DFT results

[HSE06 ΔSCF on r2SCAN+rVV10 geometries] hydroxylated (-111) surface of monoclinic ZrO2 with 4.5 bridging OH groups per nm², C atom (bonded to 3 H and O) of intact adsorbed MeOH, coverage 0.75 per nm² (remark: not checked against measurements; a bond of the surface opens): shift in carbon 1s binding energy from that of C bonded to 3 H and O in methanol vapor = -1.23 eV
[PBEsol ΔSCF on r2SCAN+rVV10 geometries] bare Cu(111) surface, C atom (bonded to H, 2 C and Co; one of 5 alike) of intact adsorbed CoCp(CO)2, coverage 1.14 per nm² (remark: not checked against measurements): core-level C 1s binding-energy shift (relative to C bonded to H, 2 C and Co in gaseous CoCp(CO)2, after adding the adsorbate-free surface's work function) = -1.54 eV